Compound, Space group, Theory, Remark, Relative energy vs. the Amm2 ordering with 67% heteroatomic pairs [meV/atom]
MgCd₂Y₃Au₂Ag, "Ama2, No. 40", HSE06, doubtful: it includes the strain energy of another functional's geometry, 2.408